Computed values

Within r2SCAN+rVV10, BiSb3 in R-3m is found to have a C11 of 91.3 GPa, a C12 of 26.6 GPa, a C13 of 24.4 GPa, a C33 of 36.6 GPa, a C44 of 28.3 GPa and a C14 of 17.4 GPa.
SrNi6Si4 in P-6m2 was studied in r2SCAN meta-GGA, where its C11 equals 252 GPa, its C12 equals 125 GPa, its C13 equals 114 GPa, its C33 equals 257 GPa and its C44 equals 77.9 GPa.
Within r2SCAN meta-GGA, CdO7P2Rb2 in P2_1/c is found to have a C11 of 85.4 GPa, a C12 of 31.2 GPa, a C13 of 21.4 GPa, a C22 of 62.0 GPa, a C23 of 19.2 GPa and a C33 of 46.0 GPa.
Within r2SCAN+rVV10, AsCuS2 in Pnma is found to have a C11 of 118 GPa, a C12 of 19.1 GPa, a C13 of 14.9 GPa, a C22 of 109 GPa, a C23 of 35.6 GPa and a C33 of 61.3 GPa.
NbCu2Zn in P4/mmm was studied in r2SCAN meta-GGA, where its C11 equals 184 GPa, its C12 equals 140 GPa, its C13 equals 134 GPa, its C33 equals 188 GPa, its C44 equals 105 GPa and its C66 equals 43.5 GPa.
Within r2SCAN meta-GGA, La3Au2Zn4 in C2/m is found to have a C44 of 21.5 GPa, a C55 of 23.3 GPa, a C66 of 19.7 GPa, a C15 of -14.6 GPa, a C25 of -6.9 GPa and a C35 of -14.4 GPa.
Within r2SCAN meta-GGA, AgCuO2 in Pmmm is found to have a C11 of 261 GPa, a C12 of 74.9 GPa, a C13 of 119 GPa, a C22 of 118 GPa, a C23 of 98.7 GPa and a C33 of 189 GPa.
BHf3N2 in Immm was studied in r2SCAN meta-GGA, where its C44 equals 169 GPa, its C55 equals 190 GPa and its C66 equals 179 GPa.
LaCoSi in P4/nmm was studied in r2SCAN+rVV10, where its C11 equals 152 GPa, its C12 equals 25.8 GPa, its C13 equals 40.4 GPa, its C33 equals 55.1 GPa, its C44 equals 23.3 GPa and its C66 equals 81.3 GPa.
Within r2SCAN meta-GGA, Cu4MgSc3 in R-3m is found to have a C11 of 161 GPa, a C12 of 58.7 GPa, a C13 of 52.0 GPa, a C33 of 167 GPa, a C44 of 41.5 GPa and a C14 of -8.8 GPa.
CaCo2O8P2 in C2/c was studied in r2SCAN+U, where its C46 equals 4.5 GPa.
Within r2SCAN meta-GGA, Al4PdZn in I4_1/amd is found to have a C11 of 149 GPa, a C12 of 75.0 GPa, a C13 of 76.7 GPa, a C33 of 149 GPa, a C44 of 59.2 GPa and a C66 of 59.8 GPa.
La2Rh4Si3Zn in P-4m2 was studied in r2SCAN meta-GGA, where its C11 equals 184 GPa, its C12 equals 133 GPa, its C13 equals 122 GPa, its C33 equals 193 GPa, its C44 equals 54.7 GPa and its C66 equals 45.1 GPa.
Ba3Ir2NaO9 in P6_3/mmc was studied in r2SCAN meta-GGA, where its C11 equals 154 GPa, its C12 equals 57.9 GPa, its C13 equals 58.8 GPa, its C33 equals 160 GPa and its C44 equals 18.9 GPa.
ordered Cs0.5Li3.5P2O7 in P-1 was studied in r2SCAN meta-GGA, where its C45 equals -0.9 GPa, its C46 equals 1.4 GPa and its C56 equals -1.4 GPa.
ordered Sr0.8Ca0.2F2 in I4/m was studied in r2SCAN meta-GGA, where its C11 equals 130 GPa, its C12 equals 51.3 GPa, its C13 equals 48.3 GPa, its C33 equals 134 GPa, its C44 equals 32.1 GPa and its C66 equals 36.1 GPa.